Computed values

formula	space group	case	functional	remark	CBM depth below vacuum [eV]	observed
(112̄0)-oriented LiNbO3-type SnMgO₃ surface	-	10.5 Å thick	DFT-LDA	-	5.7	-
(110)-oriented Ge₄SeTe₃ surface	P2/c	10.4 Å thick	r2SCAN meta-GGA	doubtful: the cells may differ in a second way, such as a distortion that only some of them made, so their differences needn't come from the stated change	3.6	-
(110)-oriented Co₂P₂O₇ surface	C2/m	10.0 Å thick	r²SCAN+rVV10	-	4.8	-
PtSn₂S₆	C2/m	2D sheet, 1L	GAM	-	4.8	-
(100)-oriented ZnCa₂NAs surface	P2₁/m	6.3 Å thick	HSE06 hybrid DFT	-	1.7	-
SnCaO₃	-	slab cut parallel to the (110) plane, thickness t ≈ 12 Å (ordered-cell indices)	HISS	-	3.4	-
(110)-oriented InFrO₂ surface	I4̄2d	15.7 Å thick	HSE06 hybrid DFT	-	2.5	-
(112̄0)-oriented Sn₅STe₄ surface	R3̄m	8.8 Å thick	HSE06 hybrid DFT	-	3.7	-
(100)-oriented Ga₂AsSb surface	P2₁	7.6 Å thick	r2SCAN meta-GGA	-	4.2	-
(112̄0)-oriented Au₂Sr₂PAs surface	P6̄m2	11.0 Å thick	TASK	-	2.9	-
(010)-oriented GaIn₂P₂As surface	Cm	8.2 Å thick	GGA-PBEsol	-	4.0	-
(112̄0)-oriented Al₂In₂P₃As surface	P3m1	4.0 Å thick	sX-LDA	-	3.7	-
CdI₂	-	Br-for-I substitution in a sheet, on 1 of 24 sublattice sites	r2SCAN meta-GGA	-	3.8	-
(100)-oriented PtLi₂F₆ surface	P4₂/mnm	9.3 Å thick	mTASK	-	7.5	-
(100)-oriented CdK₂SbH surface	P2₁/m	14.1 Å thick	r2SCAN meta-GGA	-	0.9	-
(100)-oriented NbTbBa₂O₆ surface	I4/m	11.9 Å thick	r2SCAN meta-GGA	-	2.3	-
BiSb₂GaTe₆	P1	2D sheet, 2 monolayers	r²SCAN+rVV10	doubtful	4.6	-
(110)-oriented AgLa₃O₆ surface	P2/m	6.4 Å thick	HSEsol	-	3.6	-
(112̄0)-oriented Ga₃B₂P₃Sb₂ surface	R3m	5.6 Å thick	r²SCAN+SOC	-	4.7	-
Ga₂In₂SSe₃	Pm	2D sheet, 2 monolayers	HSEsol	doubtful	4.3	-
(112̄0)-oriented ZnCd₄SSe₄ surface	R3m	4.2 Å thick	DFT-LDA	-	4.0	-
(0001)-oriented BeO surface	P6₃/m	5.5 Å thick	GGA-PBEsol	-	1.7	BeO (P63mc): electron affinity 1.5 eV
(112̄0)-oriented Ca₂AsI surface	R3̄m	4.3 Å thick	HISS+SOC	-	2.3	-
(010)-oriented In₂S₃ surface	P2₁/m	13.6 Å thick	r2SCAN meta-GGA	-	4.4	-